{"compound": "HgZn4SSe4", "space_group": "I-4m2", "method": "GAM", "conduction-band effective mass [m₀]": 0.08}
{"compound": "YLuTa2N4O2", "space_group": "Fmm2", "method": "mBEEF", "conduction-band effective mass [m₀]": 0.45}
{"compound": "MgZnSSe", "space_group": "R3m", "method": "hybrid DFT (HSE06)", "conduction-band effective mass [m₀]": 0.19}
{"compound": "Sr4CaS5", "space_group": "I4/mmm", "method": "TASK", "remark": "doubtful", "conduction-band effective mass [m₀]": 0.43}
{"compound": "Sc3IrO6", "space_group": "R-3", "system": "ε_biax = -0.5% in the (0001) plane", "method": "DFT (r2SCAN)", "conduction-band effective mass [m₀]": 2.51}
{"compound": "RbIrS2", "space_group": "P-3m1", "method": "DFT (PBEsol)", "conduction-band effective mass [m₀]": 0.42}
{"compound": "S", "space_group": "P3221", "system": "at 1 GPa", "method": "GLLB-SC", "conduction-band effective mass [m₀]": 0.80}
{"compound": "C12H12S4", "space_group": "P21/c", "system": "at 3 GPa", "method": "rVV10", "conduction-band effective mass [m₀]": 7.12}